Computed values

Cu2MnSiS4 in I-4 by HSE06, on the structure from r2SCAN -> ion-clamped dielectric constant 6.02
thortveitite-type indium disilicate by r2SCANh -> ion-clamped dielectric constant 3.12, frequency of the lowest Γ-point optical mode 112 cm^-1, highest optical phonon frequency for q → 0 including the nonanalytic term 1229 cm^-1
Zn2Ti3O8 in P6_3mc by r2SCANh -> ion-clamped dielectric constant 4.86, frequency of the lowest Γ-point optical mode -64 cm^-1, highest optical phonon frequency for q → 0 including the nonanalytic term 761 cm^-1
PbAl2O5 in Cmcm by r2SCANh -> ion-clamped dielectric constant 3.78, frequency of the lowest Γ-point optical mode -93 cm^-1, highest optical phonon frequency for q → 0 including the nonanalytic term 863 cm^-1
olivine-type sodium lutetium germanate by r2SCAN0 -> ion-clamped dielectric constant 2.87, frequency of the lowest Γ-point optical mode 64 cm^-1, highest optical phonon frequency for q → 0 including the nonanalytic term 897 cm^-1
InGa7As8 in F-43m by r2SCAN meta-GGA -> ion-clamped dielectric constant 11.99, frequency of the lowest Γ-point optical mode 55 cm^-1, highest optical phonon frequency for q → 0 including the nonanalytic term 280 cm^-1, 1/ε∞ − 1/ε_0 0.0126
silver gallium telluride in I-42d by r2SCAN meta-GGA -> ion-clamped dielectric constant 9.99, frequency of the lowest Γ-point optical mode 30 cm^-1, highest optical phonon frequency for q → 0 including the nonanalytic term 213 cm^-1, max. principal static dielectric constant εs 12.6 [expt.: electronic permittivity 11 (chalcopyrite, along c)]
barium tetratitanate in Pmmn by r2SCANh -> ion-clamped dielectric constant 4.88, frequency of the lowest Γ-point optical mode 49 cm^-1, highest optical phonon frequency for q → 0 including the nonanalytic term 969 cm^-1
BiScS3 in Pnma by r2SCAN meta-GGA -> ion-clamped dielectric constant 8.11, frequency of the lowest Γ-point optical mode 30 cm^-1, highest optical phonon frequency for q → 0 including the nonanalytic term 364 cm^-1, average frequency of the IR-active modes 77 cm^-1
ordered AlSb0.5P0.5 in I-42d by r2SCAN meta-GGA -> ion-clamped dielectric constant 9.06, frequency of the lowest Γ-point optical mode 91 cm^-1, highest optical phonon frequency for q → 0 including the nonanalytic term 448 cm^-1, lowest polar transverse optical phonon frequency ωTO 299 cm^-1, static birefringence Δn(0) 0.0174
Y2Te4O11 in C2/c by r2SCANh -> ion-clamped dielectric constant 4.18, frequency of the lowest Γ-point optical mode 44 cm^-1, highest optical phonon frequency for q → 0 including the nonanalytic term 836 cm^-1
gadolinium zirconate in Fd-3m by HSE06, on the structure from r2SCAN -> ion-clamped dielectric constant 4.19
cubic yttrium oxide by r2SCANh -> ion-clamped dielectric constant 3.59, frequency of the lowest Γ-point optical mode 112 cm^-1, highest optical phonon frequency for q → 0 including the nonanalytic term 629 cm^-1 [expt.: electronic permittivity 3.7 (from n squared)]
LaGaTe2 in R-3m by HSEsol -> ion-clamped dielectric constant 10.14, frequency of the lowest Γ-point optical mode 66 cm^-1, highest optical phonon frequency for q → 0 including the nonanalytic term 162 cm^-1
brownmillerite Sr2In2O5 in Ima2 by r2SCAN meta-GGA -> ion-clamped dielectric constant 3.86, frequency of the lowest Γ-point optical mode 77 cm^-1, highest optical phonon frequency for q → 0 including the nonanalytic term 687 cm^-1, average frequency of the IR-active modes 194 cm^-1
CdZn2Te3 in Cc by r2SCAN meta-GGA -> ion-clamped dielectric constant 7.79, frequency of the lowest Γ-point optical mode 37 cm^-1, highest optical phonon frequency for q → 0 including the nonanalytic term 195 cm^-1, average frequency of the IR-active modes 160 cm^-1